crystal	space group	system	theory	result
GaAlSb2	P3m1	-0.75% uniaxial strain along [11-20]	GGA-PBEsol	energy relative to the unstrained cell 0.453 meV/atom; uniaxial stress, positive in tension -0.630 GPa
zinc-blende AlAs	-	+1.5% isotropic strain within the (001) plane	GGA-PBEsol	energy relative to the unstrained cell 3.285 meV/atom; mean in-plane stress, positive in tension 1.532 GPa